With ωB97M-V//ωB97X-D3(BJ), we obtain for the gas-phase dissociative ionization e⁻ + RuHCl2 → RuCl2⁺ + H + 2 e⁻ (remark: not checked against measurements) a thermochemical threshold energy at 0 K of 12.02 eV.
Calculations on A15 AlMo₃ in Pm-3n with r²SCAN+rVV10//rev-vdW-DF2 (remark: not checked against measurements) yield a harmonic free energy of formation at 200 °C of -0.237 eV/atom, a harmonic free energy of formation at 300 °C of -0.233 eV/atom and a harmonic free energy of formation at 400 °C of -0.230 eV/atom.
With PBE0-D3(BJ)//ωB97X-D3(BJ), we obtain for the removal of one fluorine atom from an isolated ZrF₂Cl₂ molecule to leave ZrFCl₂ (remark: not checked against measurements) a bond dissociation energy at 0 K of 6.43 eV.
Calculations on (benzene)(1,3-cyclohexadiene)ruthenium adsorbed on a full inhibitor layer of acetic acid (bound by AcOH → C2H3O2* + ½ H2; 5.6 per nm²) on bare TiN(100) (1.78 nm² cell, gas at 10 Pa) with transition-state theory on r²SCAN+rVV10 (remark: not checked against measurements; with estimated vibrations) yield a log10 of the equilibrium fractional coverage by the intact molecule, ignoring reactions (250 °C) of -9.0.
Calculations on the reaction O-H* + Ru(dmbd)(CO)3 → O-Ru(CO)3(dmbd·H)* (Ru(dmbd)(CO)3 = tricarbonyl(2,3-dimethylbutadiene)ruthenium) at a full inhibitor layer of bis(dimethylamino)dimethylsilane (bound by SiMe2(NMe2)2 + H* → SiC4H12N* + C2H7N; 2.1 per nm²), less one molecule per cell, on a-SiO₂ (4.1 OH/nm²) (slab cell with a surface area of 1.45 nm²) with ωB97M-V//r²SCAN+rVV10 (remark: not checked against measurements; one patch of a glass that a learned potential made; the reference layer relaxed to a lower form; the slab has a lower form) yield a transition-state energy (relative to the separated reactants) of 1.37 eV, an activation barrier (from the adsorbed state) of 2.13 eV and a reaction energy (from the separated reactants to the adsorbed products) of -0.43 eV.
Calculations on an O atom (in C2H7InNO; bonded to H and In; accepting an H bond from O, donating an H bond to O) of the adsorbed product of the step O-In(NMe2)2* + H2O → O-In(NMe2)(OH)* + HNMe2 (earlier: In(NMe2)3 monomer binds at O-H and loses NMe2 as HNMe2) on a-InGaZnO₄ (6.9 OH/nm²) (θ = 0.86 nm⁻²) with r²SCAN ΔSCF on r²SCAN+rVV10 geometries (remark: its lab check passed, but had no case like this; one small patch, and a learned potential made the glass; the surface is metastable, as it has a lower form; the product may have lower forms) yield a core-level O 1s binding energy (from the vacuum level of the adsorbate-free surface, calibrated to one measured line) of 536.30 eV, a core-level O 1s binding-energy shift (relative to the substrate's own line) of 1.75 eV, an initial-state part of the O 1s shift (relative to the substrate's own line) of 0.65 eV and a final-state (screening) part of the O 1s shift (relative to the substrate's own line) of 1.10 eV.
Calculations on CH₂CHCH₂-covered Co/Si-terminated CoSi₂(110) (lateral cell area: 1.21 nm²) with rev-vdW-DF2 (remark: not checked against measurements) yield a mean formation energy per adsorbate (7.4 per nm², against CH4(g) and H2(g)) of 3.15 eV.
With r²SCAN on HSE06 geometries, we obtain for interstitial ruthenium in monoclinic HfO₂ (charge +2, spin 1, about Ci symmetry, nucleus: O with 1 Ru at 2.00 Å and 3 Hf at 2.18 to 2.21 Å, 2.0 Å from the atom with the most spin, mean of 2 alike) (remark: the ground state is unsure; in a test radical the isotropic part was over 25% off the all-electron value) an isotropic ¹⁷O hyperfine coupling a of -5.37 MHz and an axial ¹⁷O hyperfine coupling b (A∥ = a + 2b) of -4.98 MHz.
With RPBE//rev-vdW-DF2, we obtain for the elementary step *AlCl → *Al + *Cl on Rh(211) (remark: this method puts whole depositions too far uphill) a reaction energy (each species adsorbed separately) of 0.15 eV.
Calculations on anatase TiO2 with 1 Y for Ti and 1 P for Ti in 8 formula units (lowest arrangement found, stress-free, space group Cm, the ideal anatase cell's axes a ≤ b) with r²SCAN+rVV10 (remark: this method missed its lab check; the anatase cell is partly reconstructed) yield a soft-mode frequency along a of 318 cm-1, a soft-mode frequency along b of 69 cm-1, a soft-mode frequency along c of 185 cm-1, a soft-mode share of the ionic permittivity along a of 0.25, a soft-mode share of the ionic permittivity along b of 0.14 and a soft-mode share of the ionic permittivity along c of 0.23.
With optB88-vdW//rev-vdW-DF2, we obtain for dissociation of adsorbed W(CH₃NCH₂) into W* and CH₃NCH₂* on W(110) (remark: the same calculation in rev-vdW-DF2 missed its lab check) an activation barrier from the adsorbed reactant of 0.50 eV.
With LDA on rescaled PBEsol geometries, we obtain for the step edge parallel to [1-10] between (110) terraces of AlRu in Pm-3m (single-layer height, without reconstruction) (remark: the same calculation in r2SCAN+rVV10 missed its lab check; not converged with the slab's thickness or the k-mesh) a step formation energy per length (extrapolated to an isolated step from terraces 6.0 to 14.9 Å wide) of 25.7 meV/Å.
With DFT-PBEsol, we obtain for the band of the symmetric C-H stretch of CH3 bonded to N (3 modes per cell) at the reacting site after the step Hf(NEtMe)4 → Hf(NEtMe)3* + NEtMe* on pristine β-Si₃N₄(0001) (A_cell = 1.5 nm²) (remark: not checked against measurements; the product may have lower forms) an infrared intensity (per cell, field normal to the surface) of 63 km/mol.
Calculations on the gas-phase dissociative ionization e⁻ + AlCl(NHtBu) → Al(NHtBu) + Cl⁺ + 2 e⁻ with PBE0-D3(BJ)//ωB97X-D3(BJ) (remark: not checked against measurements) yield a thermochemical threshold energy at 0 K of 16.43 eV.
With ωB97M-V//PBE0-D3(BJ), we obtain for the gas-phase reaction Sn(OiPr)4 + H2S → Sn(OiPr)3(SH) + iPrOH (remark: not checked against measurements) a reaction enthalpy at 298 K of -26.7 kJ/mol, a Gibbs energy of reaction at 298 K and 1 bar of -43 kJ/mol, a Gibbs energy of reaction at 500 K and 1 bar of -56 kJ/mol and a Gibbs energy of reaction at 700 K and 1 bar of -69 kJ/mol.
Calculations on SiH(CH₃)₃(ads) → Si(CH₃)₃(ads) + H(ads) on the Mo(110) surface with optB88-vdW//rev-vdW-DF2 (remark: the same calculation in rev-vdW-DF2 missed its lab check; the path may rise further; it probably has a faster way to split; only an estimate, as no saddle converged) yield an activation barrier from the adsorbed reactant of 0.22 eV and an energy of the transition state relative to the gas-phase reactant of -0.26 eV.